With r²SCAN, we obtain for Au5Cu3 [Cmmm] a cell length a of 7.536 angstrom, a b lattice parameter of 8.183 angstrom and a c-axis length of 3.987 angstrom.